DFT results

- Si, Fe interstitial complexed with a Zn substitutional, charge -1, spin 3/2, about C3v symmetry, nucleus: Si with 4 Si at 2.34 to 2.39 Å and 1 Fe at 2.46 Å, 2.46 Å from the atom with the most spin, mean of 3 alike: PBEsol on HSE06 geometries local spin population from Voronoi analysis 0.049 electrons